Calculated properties

With HSE06 on r2SCAN geometries, we obtain for a Zn atom (bonded to 4 O; to 3 O without the defect; 2.45 Å from the defect) at interstitial H (charge -1; as a hydroxyl; nearest metals Zn at 2.4 Å, In at 2.7 Å, Ga at 3.0 Å, Zn at 3.4 Å and Zn at 4.0 Å) in reduced-density amorphous InGaZnO$_4$ (ρ = 4.75 g cm⁻³) (remark: such values missed their lab check; a learned potential made the glass; metals trap two of the electrons, and in HSE06 such forms are almost never as stable as charge +1; includes a lasting rearrangement of the glass) a ⁶⁷Zn quadrupolar coupling constant C_Q of 45.8 MHz.